Formula; System; Theory; Remark; Result
0.25 ML O(hcp)/Ru(0001)-(2×2); Br atom (bonded to 3 Ru of the surface) of adsorbed atomic Br, coverage 0.99 per nm²; RPBE ΔSCF on r2SCAN+rVV10 geometries; -; Br 3d5/2 binding energy (referenced to the Fermi level, calibrated to one measured line) 69.22 eV
clean Cu(111); Br atom (bonded to 3 Cu of the surface) of reacted BBr3 (split into BBr2 (on Cu) and Br (on Cu)), coverage 1.14 per nm²; r2SCAN ΔSCF on r2SCAN+rVV10 geometries; "its lab check passed, but had no case like this; other products may be lower"; Br 3d5/2 binding energy (referenced to the Fermi level, calibrated to one measured line) 68.68 eV
α-cristobalite SiO2(101) with 4.9 single silanols per nm²; "Br atom (bonded to Ti; one of 4 alike) of intact adsorbed TiBr4, coverage 0.61 per nm²"; r2SCAN ΔSCF on r2SCAN+rVV10 geometries; its lab check passed, but had no case like this; binding energy Eb of the bromine 3d5/2 level with respect to the vacuum level of the surface without adsorbates (calibrated to one measured line) 74.92 eV
aminated m-HfO2(001) with 3.8 bridging NH2/nm² and 3.8 bridging OH/nm²; "Br atom (bonded to Hf of the surface; accepting an H bond from N, accepting 2 H bonds from O) of reacted HBr (split into Br (on Hf) and H (on O)), coverage 0.95 per nm²"; PBEsol ΔSCF on r2SCAN+rVV10 geometries; "its lab check passed, but had no case like this; the surface is metastable, as it has a lower form; other products may be lower"; binding energy Eb of the bromine 3d5/2 level with respect to the vacuum level of the surface without adsorbates (calibrated to one measured line) 72.94 eV